Crystal	Symmetry	Theory	Remark	Formation energy referenced to the Fm-3m phases of TiC and NbC [meV per atom]
Ti3NbC4	Pm-3m	r2SCAN	doubtful	-33.49